Compound	Functional	Remark	Structural energy difference ΔE relative to the fcc phase [meV/atom]
body-centered cubic Al	PBE	doubtful: it includes the strain energy of another functional's geometry	109.0